Simulation summary

formula, symmetry, system, functional, electronic density of states near the Fermi level (within about 0.4 eV) [states/eV per atom]
Nb6PdGa, Pm-3, "In substituting for Ga, 1 in 4", r2SCAN+rVV10, 1.133
ordered SrMgSi0.5Ge0.5, P4mm, "point defect Mg(Ge)[0], 24-atom cell", r2SCAN, 0.234